At the DFT-r2SCAN level, the Cu–vacancy complex (Cu$_\text{Zn}$–Va$_\text{Zn}$) in zincite (ZnO) (lowest-energy configuration for each charge state) (remark: not checked against measurements) shows a lowest principal value of the elastic dipole (positive if it expands the crystal) (charge 0) of -1.9 eV, a middle principal value of the elastic dipole (positive if it expands the crystal) (charge 0) of -1.7 eV and a highest principal value of the elastic dipole (positive if it expands the crystal) (charge 0) of -1.6 eV.

At the r²SCAN+rVV10 level, one NO molecule on free-standing monolayer h-BN with a triangular nine-atom hole (six B and three N) whose 9 rim atoms each carry one H (transition-state structure for through-plane transport) shows a distance of its centre of mass from the sheet's mid-plane of 0.58 Å, a lateral distance of its centre of mass from the defect's centre of 0.55 Å, an angle between the line from the molecule's N to its O and the normal that points away from the sheet of 149 degrees, a Bader charge of the molecule of -0.03 e, a shortest distance from the molecule's N to the sheet's H of 2.18 Å and a shortest distance from the molecule's O to the sheet's H of 2.17 Å.

According to LAK on r²SCAN geometries, a Ga atom (bonded to 4 O at 1.83 to 1.87 Å) in amorphous In-Ga-Zn oxide (In:Ga:Zn = 2:1:1) (defect-free, quenched sample 1) (remark: such values missed their lab check; a learned potential made the glass) has a quadrupole coupling C_Q of ⁷¹Ga of 14.6 MHz.

At the HISS level, a-InGaZnO$_{4}$ with interstitial O (at a site where it rests at charge 0 as a peroxide ion, with O bonded to Zn at 1.97 Å, Zn at 2.02 Å, In at 2.52 Å, and O bonded to Ga at 1.92 Å, In at 2.23 Å) (remark: a learned potential made the glass; not checked against measurements, and a related check on crystals missed; one site in one model) shows a transition level below conduction band (0/-2) of 1.23 eV and a transition level above valence band (0/-2) of 2.20 eV.

At the DFT-HSE06 level, S adatom on a freestanding 2H-MoTe$_{2}$ monolayer (remark: may be a broken-symmetry spin state; such sites, shapes and spins missed their lab check) shows a net spin moment (charge -1) of 1 μB.

At the r²SCAN+rVV10 level, the reaction [C4H9O3P]H* + Hf(NEtMe)4 → [C4H9O3P]Hf(NEtMe)3* + HNEtMe (Hf(NEtMe)4 = tetrakis(ethylmethylamido)hafnium) at a full inhibitor layer of butylphosphonic acid (bound by BuPO3H2 → PC4H10O3* + ½ H2; 5.4 per nm²), less one molecule per cell, on clean (111) surface of copper (slab cell with a surface area of 1.48 nm²) (remark: an unconfirmed saddle; the reference layer relaxed to a lower form) shows a Bader charge of the reacting O atom at the transition state of -1.56 e, a Bader charge of the reacting H atom at the transition state of 0.45 e, a Bader charge of the reacting Hf atom at the transition state of 2.41 e and a Bader charge of the reacting N atom at the transition state of -1.19 e.

At the HSE06-D3(BJ) on r²SCAN+rVV10 geometries level, a single H$_{2}$S molecule interacting with a perfect freestanding hexagonal SiO$_{2}$ bilayer (transition-state structure for through-plane transport) shows a calculated gap between the filled and empty levels at Γ (in a periodic sheet of 84 atoms) of 5.41 eV.

According to DFT-HSE06, Ga on C's site in 4H-SiC [P63mc] (4H polytype, hexagonal (h) C site, charge +1, 2 unpaired electrons) (remark: its small supercell probably lowers the symmetry; from a small supercell, whose images affect the defect strongly) has an on-site force constant of Ga (softest direction) of 14.5 eV/Å², an on-site force constant of Ga (intermediate direction) of 14.7 eV/Å² and an on-site force constant of Ga (stiffest direction) of 24.6 eV/Å².

According to PBEsol on HSE06 geometries, the vacancy–vacancy complex (Va$_\text{O}$–Va$_\text{Sn}$) in tetragonal rutile SnO$_{2}$ (charge -1, spin 1/2, about C1 symmetry, nucleus: Sn with 6 O at 1.97 to 2.10 Å, 3.82 Å from the atom with the most spin) (remark: the isotropic part lacks core polarization) has an isotropic ¹¹⁹Sn hyperfine coupling a of 52.4 MHz and an axial ¹¹⁹Sn hyperfine coupling b (A∥ = a + 2b) of -0.35 MHz.

According to r²SCAN+rVV10, wurtzite Al0.67Sc0.33N with La on 16.7% of the cation sites ((0001) film at -2% biaxial strain, one quasi-random Al24Sc16La8N48 cell, uniform polarization reversal through the layered hexagonal structure) (remark: this method missed its lab check; real films switch at far lower fields) has an intrinsic coercive field from the path's steepest slope (forward) of 34.8 MV/cm and an intrinsic coercive field from the path's steepest slope (backward) of 32.2 MV/cm.

At the r²SCAN-D4//ωB97X-D3(BJ) level, the gas-phase dissociative electron attachment e⁻ + PS → P⁻ + S (remark: not checked against measurements) shows a thermochemical threshold energy at 0 K of 3.78 eV.

At the r²SCAN+rVV10 level, the reaction Hf(MeCp)2Me(OMe) → Hf(MeCp)2(OMe)* + Me* (Hf(MeCp)2Me(OMe) = methoxo(methyl)bis(methylcyclopentadienyl)hafnium) on clean (110) surface of tungsten (slab cell with a surface area of 1.13 nm²) (remark: not checked against measurements) shows a reaction energy (from the separated reactants to the adsorbed products, with the surface annealed) of -4.38 eV.

At the scalar-relativistic r²SCAN level, a free pair of neutral rhodium and silver atoms (spin-polarized (unrestricted), lowest state found) shows an expectation value of S² (0.35 Å apart) of 6.03, an expectation value of S² (0.4 Å apart) of 6.04, an expectation value of S² (0.45 Å apart) of 12.03, an expectation value of S² (0.5 Å apart) of 6.04, an expectation value of S² (0.6 Å apart) of 0.29 and an expectation value of S² (0.7 Å apart) of 0.00.

According to DFT-r2SCAN, Zr substituting for Cd (Zr$_\text{Cd}$) in zincblende CdS has a distance from the Zr atom to its nearest neighbour, S (charge +1) of 2.49 Å and a displacement of the Zr atom from the lattice site (charge +1) of 0.05 Å.

At the r²SCAN+rVV10 on r²SCAN geometries level, Ru_i in amorphous Nb$_{2}$O$_{5}$ (mean of per-cell minimum-energy sites) (remark: not checked against measurements; a learned potential made the glass; an electronic state is unsure) shows a transition level above valence band (+3/+2) of 1.76 eV.

At the ωB97M-V//ωB97X-D3(BJ) level, the product complex of the gas-phase reaction Hf(N(CH3)2)3Cp + SiH3OH → Hf(N(CH3)2)2(OSiH3)Cp + HN(CH3)2 (singlet; second reactant: a molecular model of a lone silanol, in its smallest model; surface modeled: silica) (remark: not checked against measurements) shows an enthalpy at 298 K relative to the separated reactants of -141.1 kJ/mol.

At the RPBE level, an ordered alloy with B on 1 of 32 Si sites in Si [Fd-3m] (neutral Si31B cell of symmetry I-43m, in shear on (111) along [11-2], other stresses relaxed) shows a true shear stress (at 21% shear strain) of 7.42 GPa, a true shear stress (at 24.5% shear strain) of 7.61 GPa, a true shear stress (at 28% shear strain) of 7.87 GPa, a true shear stress (at 29.9% shear strain) of 7.95 GPa, a true shear stress (at 31.5% shear strain) of 7.90 GPa and a true shear stress (at 33.2% shear strain) of 7.72 GPa.

According to HSE06 on r²SCAN+rVV10 geometries, perovskite (CaTiO$_{3}$)_8 containing 1 Ca-site Y and 1 Ti-site Al (quasi-random site occupation (one cell), zero-stress geometry) (remark: not checked against measurements) has an energy relative to 0.875 perovskite CaTiO3 + 0.125 perovskite YAlO3 of 23.5 meV per formula unit.

At the DFT-r2SCAN level, ZrO$_{2}$ in the polar orthorhombic Pca2_1 structure with Gd replacing 6.25% and Sc replacing 6.25% of the cations, charge-balanced by vacancies on 3.12% of the O sites (fully relaxed, one Zr$_{28}$Gd$_{2}$Sc$_{2}$O$_{62}$ SQS, uniform shift-across (SA) switching path through Pbcm, O passing through the cation planes) (remark: the same calculation in r2SCAN+rVV10 missed its lab check; a more distorted form of the stress-free polar phase is lower; real films switch at far lower fields) shows an intrinsic coercive field from the path's steepest slope (forward) of 17.2 MV/cm and an intrinsic coercive field from the path's steepest slope (backward) of 17.8 MV/cm.

At the PBE0-D3(BJ)/SMD//B3LYP-D4 level, the aqueous reaction CH3C(O)OOH + H14Si9 (SMILES [SiH2]1[SiH]2[SiH2][SiH]3[SiH2][SiH]1[SiH2][SiH]3[SiH2]2) → CH3COOH + H14OSi9 (SMILES O1[SiH2][SiH]2[SiH2][SiH]3[SiH2][SiH]1[SiH]([SiH2]2)[SiH2]3) (undissociated solutes at 1 mol L⁻¹ in pure water, no explicit solvent molecules) (remark: checked against only a few measurements) shows a Gibbs energy of reaction at 25 °C of -447.9 kJ/mol.

At the r²SCAN+rVV10 level, a shorted MIM capacitor with W(110) electrodes and a tetragonal (P42/nmc) Hf$_{0.5}$Zr$_{0.5}$O$_{2}$(100) dielectric (8 cation planes thick, ordered alloy, clamped to the polar phase's lattice, pseudocubic indices, fourfold axis in the plane along the polar phase's long axis, bcc W strained to fit the film, abrupt single-domain model) (remark: the same calculation in HSE06 missed its lab check) shows an electron barrier (mean of both interfaces) of 1.15 eV and a hole barrier (mean of both interfaces) of 3.70 eV.

At the DLPNO-CCSD(T)/CBS//B3LYP-D4 plus ωB97M-V/SMD solvation with no outer waters and a literature proton hydration energy level, the aqueous-phase deprotonation [Au(NH$_{3}$)$_{2}$(H$_{2}$O)$_{2}$]³⁺ → [Au(NH$_{3}$)$_{2}$(OH)(H$_{2}$O)]²⁺ + H⁺ (remark: the same calculation in ωB97M-V/SMD missed its lab check; the method's mean absolute error on like measurements is 4.4 log units) shows a pKa at 25 °C of -12.6.

At the r²SCAN+rVV10 level, a vacancy of W beside an adatom of H in free-standing monolayer 2H-WS2 (remark: such values missed their lab check) shows a transition level above valence band (+1/0) of 0.17 eV, a transition level below conduction band (+1/0) of 1.81 eV, a transition level relative to the vacuum level (+1/0) of -5.79 eV, a transition level above valence band (0/-1) of 1.15 eV, a transition level below conduction band (0/-1) of 0.82 eV and a transition level relative to the vacuum level (0/-1) of -4.80 eV.

At the LAK on r²SCAN geometries level, an O atom (bonded to 2 Ga and 2 Zn at 1.88 to 2.10 Å) in amorphous 1:3:6 indium-gallium-zinc oxide (quenched sample no. 2, free of defects) (remark: such values missed their lab check; a learned potential made the glass) shows a quadrupole coupling C_Q of ¹⁷O of 2.76 MHz.

At the scalar-relativistic r²SCAN level, a free pair of neutral carbon and zirconium atoms (lowest state found, a positive value means Zr is the positive end of the dipole) shows a dipole moment (0.125 Å apart) of 0.89 D, a dipole moment (0.15 Å apart) of 0.76 D, a dipole moment (0.2 Å apart) of 0.71 D, a dipole moment (0.25 Å apart) of 0.60 D, a dipole moment (0.3 Å apart) of 0.31 D and a dipole moment (0.35 Å apart) of 0.30 D.

According to DFT-r2SCAN, the Ti_Al-O_i pair in Al [Fm$\bar{3}$m] (supercell size: 108 sites) (remark: not checked against measurements; the interaction reaches far, so further shells and periodic images may matter) has a binding energy (of the most stable configuration found, positive if they attract) of 0.096 eV.

At the HSE06 on r²SCAN geometries level, an H atom (neighbours Ga at 1.59 Å (which has 3 O); nearest O at 2.50 and 2.60 Å) at an O vacancy holding one H (charge 0; as H on metal; the missing O was bonded to 1 In, 1 Ga and 2 Zn; nearest metals In at 1.7 Å, In at 2.2 Å, In at 2.3 Å, Zn at 2.9 Å and Ga at 3.4 Å) in amorphous 4:2:3 indium-gallium-zinc oxide (remark: not checked against measurements; a learned potential made the glass; this form is never the stable one in HSE06) shows an isotropic ¹H hyperfine coupling of 6.1 MHz, a principal ¹H hyperfine value (smallest in size) of 4.8 MHz, a principal ¹H hyperfine value (middle in size) of 5.3 MHz and a principal ¹H hyperfine value (largest in size) of 8.0 MHz.

At the transition-state theory on optB88-vdW//r²SCAN+rVV10 level, the reaction Ru(PhEt)(Et-chd) → Ru(PhEt)* + Et-chd* (Ru(PhEt)(Et-chd) = (1-ethyl-1,4-cyclohexadiene)(ethylbenzene)ruthenium) at a full inhibitor layer of acetic acid (bound by AcOH → C2H3O2* + ½ H2; 5.6 per nm²) on bare TiN(100) (1.78 nm² cell, gas at 10 Pa) (remark: not checked against measurements; a structure isn't fully relaxed; from a constrained structure, not a true saddle; with estimated vibrations) shows a log10 of the reaction probability per collision (250 °C) of -44.9.

At the scalar-relativistic MP2 level, a free pair of neutral carbon and niobium atoms (lowest-lying state found, measured from the free-atom dissociation limit) (remark: not checked against measurements) shows an interaction energy (0.9 Å apart) of 59.77 eV, an interaction energy (1 Å apart) of 32.52 eV, an interaction energy (1.1 Å apart) of 15.96 eV, an interaction energy (1.2 Å apart) of 6.164 eV, an interaction energy (1.3 Å apart) of 0.337 eV and an interaction energy (1.4 Å apart) of -3.088 eV.

At the RPBE//rev-vdW-DF2 level, the reaction CH2C(O)O* → CHC(O)O* + H* on Mo(321) shows an activation barrier from the adsorbed reactant of 0.62 eV.

According to HISS, one F atom replacing one O atom in amorphous In-Ga oxide (In:Ga atomic ratio 2:1) (on a threefold-coordinated O site with Ga (1.85, 1.87 Å) and In (2.30 Å) neighbors in the pristine host) (remark: a learned potential made the glass; not checked against measurements; one site in one model; may include the glass's own relaxation) has a transition level below conduction band (+1/-1) of -1.07 eV.

According to rev-vdW-DF2//r²SCAN+rVV10, the etch step *AlF2 + *O + HF(g) + H2O(g) → *AlF2-F + *O-H + H2O(g) (HF splitting its H-F bond over AlF2 and O, with H2O as the proton's relay) on a-Al$_{2}$O$_{3}$ with a surface fluorine concentration of 7.2 at./nm² (Al centre initially coordinated by F at 1.65 and 1.72 Å and by O at 1.79 and 1.82 Å, 1.11 nm² supercell) (remark: not checked against measurements; a higher saddle may lie on the way; one patch of a glass that a learned potential made; one site of one small amorphous model; other bonds change too; the barrier may be largely the molecule's release from another site; the saddle covers only a later part of the step; the saddle covers only part of the step; the surface is metastable, as it has a lower form) has a reverse barrier (from an intermediate) of 0.44 eV.